{"compound": "(10-10) hexagonal TiTc4OsN2 surface", "space_group": "P-6m2, no. 187", "method": "r²SCAN", "surface energy [J m-2]": 2.94}